Crystal & Space group & Theory & Remark & Result & measured \\
\hline
orthorhombic Hg$_{2}$Rb$_{3}$ (011) surface & No. 71 & r2SCAN & perhaps lowered by a distortion & surface energy σ 0.15 J/m2 & - \\
monoclinic SnK$_{3}$OF$_{5}$ & No. 4 & DD-RSH-CAM with spin-orbit coupling & - & theoretical DD-RSH-CAM E$_{g}$(min. direct) − E$_{g}$(fundamental) 0.00 eV & - \\
MoMn2C & Cmcm & r2SCAN & - & cell volume per atom 11.1 Å³/atom & - \\
wurtzite AlN & - & r2SCAN & - & theoretical electronic band gap 4.88 eV & band gap 6.1 eV (wurtzite, 0 K) \\
orthorhombic TiHf$_{2}$N$_{4}$ & No. 62 & r²SCAN+rVV10 & - & E$_{f}$ -1.87 eV per atom & - \\
rhombohedral WB$_{6}$ & No. 167 & r2SCAN & - & E$_{f}$ -0.10 eV per atom & - \\
trigonal TiMnTe$_{2}$ & No. 164 & r²SCAN+rVV10 & - & cell volume per atom 24.6 Å³/atom & - \\
orthorhombic Tc$_{3}$Ba$_{2}$O$_{8}$ & No. 65 & HSE06 & - & magnetic moment per atom 0.00 μB per atom & - \\
hexagonal AlCa$_{3}$As$_{3}$ & No. 176 & G0W0 with spin-orbit coupling & - & theoretical electronic band gap 1.91 eV & - \\
hexagonal Co$_{4}$ZrHfSi$_{2}$ & No. 187 & r2SCAN & - & cell volume per atom 13.7 Å³/atom & - \\
trigonal GeSbSe & No. 164 & r²SCAN+rVV10 & - & theoretical electronic band gap 0.00 eV & - \\
triclinic Cu$_{2}$ZnMnAs$_{2}$O$_{8}$ & No. 2 & r²SCAN+U & - & magnetic moment per atom 0.00 μB per atom & - \\